{"compound": "cubic ordered AlSb0.125As0.875", "space_group": "F-43m, no. 216", "system": "interstitial gold atom (Au_i), ordered alloy", "method": "r²SCAN", "remark": "this charge state isn't settled", "closest gold–aluminum distance, charge state +1 [Å]": 2.51, "closest gold–aluminum distance, charge state 0 [Å]": 2.49, "closest gold–aluminum distance, charge state -1 [Å]": 2.50}